Computed values

In experiments on Al2MgO4 (Fd-3m), the thermal conductivity is 14.6 W/(m K) (spinel, 300 K).
Q: What does r²SCAN give for Al₂MgO₄ spinel (temperature: 300)?
A: The max. principal κL (300 K, BTE, r2SCAN) is 35.79 W/(m·K), the mean κ_lat at room temperature with no phonon–isotope scattering (r2SCAN phonon BTE) is 36.23 W/(m·K), the four-phonon (4ph) share of scattering among the phonons responsible for heat transport at room temperature from the Peierls–Boltzmann equation in r2SCAN is 2.7 %, the MFP below which phonons contribute 50% of κ_lat at room temperature (r²SCAN, BTE) is 87.2 nm, the lattice thermal conductivity κa at room temperature from r2SCAN BTE calculations is 35.79 W/(m·K) and the r2SCAN lattice thermal conductivity κL in the b direction at room temperature from the phonon Boltzmann equation is 35.79 W/(m·K).

Q: What does r²SCAN give for Ac2O3 (C2/m) (temperature: 300)?
A: The max. principal κL (300 K, BTE, r2SCAN) is 2.31 W/(m·K), the mean κ_lat at room temperature with no phonon–isotope scattering (r2SCAN phonon BTE) is 1.70 W/(m·K), the four-phonon (4ph) share of scattering among the phonons responsible for heat transport at room temperature from the Peierls–Boltzmann equation in r2SCAN is 23.7 %, the MFP below which phonons contribute 50% of κ_lat at room temperature (r²SCAN, BTE) is 5.1 nm, the lattice thermal conductivity κa at room temperature from r2SCAN BTE calculations is 1.27 W/(m·K) and the r2SCAN lattice thermal conductivity κL in the b direction at room temperature from the phonon Boltzmann equation is 2.31 W/(m·K).

Task: estimate the r²SCAN result for monoclinic LuOSe (C2/m) (temperature: 300).
Answer: max. principal κL (300 K, BTE, r2SCAN) 9.42 W/(m·K), mean κ_lat at room temperature with no phonon–isotope scattering (r2SCAN phonon BTE) 8.63 W/(m·K), four-phonon (4ph) share of scattering among the phonons responsible for heat transport at room temperature from the Peierls–Boltzmann equation in r2SCAN 5.8 %, MFP below which phonons contribute 50% of κ_lat at room temperature (r²SCAN, BTE) 26.8 nm, lattice thermal conductivity κa at room temperature from r2SCAN BTE calculations 9.38 W/(m·K) and r2SCAN lattice thermal conductivity κL in the b direction at room temperature from the phonon Boltzmann equation 8.44 W/(m·K)

Task: estimate the r²SCAN+rVV10 result for tetragonal AlReSi (I4mm) (temperature: 300).
Answer: max. principal κL (300 K, BTE, r2SCAN) 25.61 W/(m·K), mean κ_lat at room temperature with no phonon–isotope scattering (r2SCAN phonon BTE) 25.35 W/(m·K), four-phonon (4ph) share of scattering among the phonons responsible for heat transport at room temperature from the Peierls–Boltzmann equation in r2SCAN 2.1 %, MFP below which phonons contribute 50% of κ_lat at room temperature (r²SCAN, BTE) 69.8 nm, lattice thermal conductivity κa at room temperature from r2SCAN BTE calculations 25.61 W/(m·K) and r2SCAN lattice thermal conductivity κL in the b direction at room temperature from the phonon Boltzmann equation 25.61 W/(m·K)

Q: What does r²SCAN give for orthorhombic ZnSrO₂ (Pnma)?
A: The max. principal κL (300 K, BTE, r2SCAN) is 6.47 W/(m·K).

Q: What does r²SCAN give for hexagonal NbKO₂ (P6₃/mmc) (temperature: 300)?
A: The max. principal κL (300 K, BTE, r2SCAN) is 35.99 W/(m·K), the mean κ_lat at room temperature with no phonon–isotope scattering (r2SCAN phonon BTE) is 27.86 W/(m·K), the four-phonon (4ph) share of scattering among the phonons responsible for heat transport at room temperature from the Peierls–Boltzmann equation in r2SCAN is 10.5 %, the MFP below which phonons contribute 50% of κ_lat at room temperature (r²SCAN, BTE) is 31.0 nm, the lattice thermal conductivity κa at room temperature from r2SCAN BTE calculations is 35.99 W/(m·K) and the r2SCAN lattice thermal conductivity κL in the b direction at room temperature from the phonon Boltzmann equation is 35.99 W/(m·K).